near-interface O interstitial in SiO2/Si(111) (0.6 Å deep in the Si from interface 1, bonds to 2 Si at charge 0 vs. 2 Si at charge -2) was studied in HISS (remark: one site in one model; shallow levels aren't counted), where its stable charge q for EV ≤ EF ≤ EC of Si equals 0.00 e. a Si dangling bond (backed by two Si and one O) with Sb in place of the Si near the interface of HfO2/SiO2 on Si(001) (bottom interface Si(001)/SiO2, no. 4, 0.5 Å on the Si side) was studied in HSE06 (remark: one site in one model; shallow levels aren't counted), where its stable charge q for EV ≤ EF ≤ EC of Si equals 0.00 e.